Relaxed structures from a DFT study of Sn at the Σ5 (210)[001] symmetric tilt grain boundary in bcc W

They can include metastable forms and reference structures, such as a clean host or a free molecule. Learned potentials proposed many of the starting structures, and made any amorphous part.

A slab (SnW145), relaxed in r2SCAN with the first 21 atoms held:
146
Lattice="12.676 0 0 0 7.0861 0 0 0 38.6" pbc="T T F"
W 5.509 6.376 17.733
W 2.324 6.441 17.822
W 8.72 6.402 17.778
W 11.882 6.481 17.849
W 0.792 4.147 18.247
W 3.969 4.187 18.225
W 7.107 4.219 18.223
W 10.26 4.182 18.231
W 5.672 1.766 18.973
W 8.247 1.747 19.135
W 3.168 1.678 19.284
W 10.762 1.746 19.426
W 0.662 1.762 19.589
W 5.533 4.149 20.318
W 2.357 4.187 20.337
W 8.745 4.184 20.334
W 11.898 4.22 20.34
W 4.002 6.439 20.74
W 7.122 6.482 20.714
W 0.82 6.38 20.831
W 10.286 6.406 20.784
Sn 2.364 5.074 6.138
W 11.928 4.896 6.507
W 0.742 2.828 7.141
W 10.334 2.899 7.128
W 7.128 2.749 7.174
W 3.881 2.802 7.158
W 2.356 0.706 7.702
W 5.538 0.788 7.745
W 8.692 0.786 7.752
W 11.829 0.781 7.751
W 0.721 5.691 8.435
W 3.982 5.712 8.407
W 10.272 5.678 8.361
W 7.121 5.753 8.458
W 2.36 3.564 9.113
W 5.531 3.569 9.089
W 8.69 3.577 9.104
W 11.857 3.553 9.167
W 0.776 1.416 9.835
W 3.941 1.421 9.828
W 10.27 1.426 9.836
W 7.104 1.431 9.851
W 2.364 6.384 10.543
W 5.533 6.388 10.521
W 8.69 6.386 10.528
W 11.852 6.385 10.549
W 3.944 4.266 11.241
W 7.107 4.264 11.248
W 0.771 4.274 11.27
W 10.271 4.271 11.259
W 2.35 2.146 11.949
W 5.519 2.139 11.945
W 8.696 2.143 11.954
W 11.866 2.14 11.972
W 0.768 0.02 12.687
W 3.928 0.012 12.653
W 7.111 0.012 12.652
W 10.285 0.019 12.673
W 2.349 4.985 13.392
W 5.52 4.989 13.367
W 8.696 4.99 13.386
W 11.865 4.988 13.398
W 3.935 2.858 14.045
W 7.109 2.859 14.033
W 0.769 2.86 14.087
W 10.28 2.861 14.069
W 2.342 0.717 14.793
W 5.521 0.713 14.759
W 8.703 0.714 14.775
W 11.864 0.72 14.816
W 3.937 5.701 15.515
W 7.108 5.695 15.503
W 10.281 5.709 15.539
W 0.768 5.72 15.569
W 5.534 3.55 16.149
W 2.369 3.562 16.175
W 8.675 3.559 16.163
W 11.856 3.565 16.18
W 3.953 1.412 16.801
W 7.11 1.398 16.76
W 10.231 1.431 16.883
W 0.778 1.459 16.979
W 5.547 1.457 21.583
W 8.774 1.431 21.678
W 2.374 1.414 21.764
W 11.896 1.402 21.804
W 0.793 3.55 22.413
W 3.957 3.563 22.39
W 7.148 3.559 22.375
W 10.329 3.562 22.402
W 2.392 5.701 23.046
W 5.56 5.718 22.994
W 8.724 5.709 23.025
W 11.895 5.697 23.059
W 7.14 0.72 23.747
W 0.807 0.715 23.808
W 3.986 0.716 23.764
W 10.302 0.714 23.786
W 2.392 2.86 24.518
W 5.559 2.859 24.475
W 8.726 2.858 24.493
W 11.895 2.862 24.534
W 0.806 4.988 25.187
W 3.978 4.987 25.173
W 7.14 4.981 25.154
W 10.308 4.989 25.183
W 2.397 0.017 25.908
W 5.563 0.018 25.875
W 8.717 0.018 25.89
W 11.894 0.016 25.918
W 0.807 2.145 26.627
W 3.98 2.136 26.604
W 7.141 2.14 26.593
W 10.305 2.136 26.611
W 2.388 4.271 27.312
W 5.557 4.269 27.293
W 8.725 4.27 27.3
W 11.9 4.27 27.319
W 0.806 6.384 28.035
W 3.966 6.383 28.03
W 7.14 6.38 27.98
W 10.319 6.384 28.037
W 2.385 1.43 28.741
W 5.556 1.407 28.736
W 8.726 1.407 28.74
W 11.903 1.431 28.747
W 7.142 3.54 29.397
W 10.311 3.55 29.419
W 3.974 3.55 29.415
W 0.805 3.594 29.458
W 2.375 5.714 30.173
W 5.562 5.681 30.165
W 8.722 5.681 30.168
W 11.91 5.713 30.176
W 7.143 0.741 30.816
W 0.804 0.82 30.814
W 3.945 0.767 30.845
W 10.34 0.766 30.852
W 2.448 2.904 31.448
W 5.578 2.87 31.482
W 8.705 2.87 31.485
W 11.839 2.904 31.45
W 7.14 4.798 32.106
W 4.056 4.938 32.058
W 10.231 4.938 32.06
